DFT results

## gallium vacancy near the interface of SiO₂ with the (11̄00) surface of GaN, depth 6.2 Å in GaN from interface 2, 4 N nearest neighbours
hybrid DFT (HSE06) results
remark: one site in one model
net spin polarization N↑ − N↓ in charge state 0: 3 μB
closest N–N distance across the vacancy at charge 0: 3.42 Å
Hirshfeld spin on the main spin-bearing atom, N, q = 0: 0.65 μB

## defect complex of an oxygen vacancy and an added nitrogen atom near the a-HfO₂/a-SiO₂ heterointerface (model 2), depth in a-HfO₂ = 1.0 Å, relative to interface 1
hybrid DFT (HSE06) results
remark: one site in one model
net spin polarization N↑ − N↓ in charge state +3: 0.00 μB
shortest interatomic distance from the N atom to a bonded neighbour, O, charge state +3: 1.222 Å
q_IAO(N), charge state +3: -0.11 e